compound  space group  functional  states at the Fermi level per eV per atom of its element (Fe 3d)  states at the Fermi level per eV per atom of its element (Pd 4d)  states at the Fermi level per eV per atom of its element (In 5s)  states at the Fermi level per eV per atom of its element (In 5p)
Fe2Pd9In  P4/mmm, No. 123  r2SCAN meta-GGA  0.33  0.49  0.093  0.18